| Compound | Space group | Theory | Remark | Energy of mixing from Pt2Ge and Pd2Ge in the P-62m structure [meV/atom] |
|---|---|---|---|---|
| PdPt5Ge3 | Amm2, #38 | r²SCAN | doubtful: the cell and its end members may not have kept one structure | -22.56 |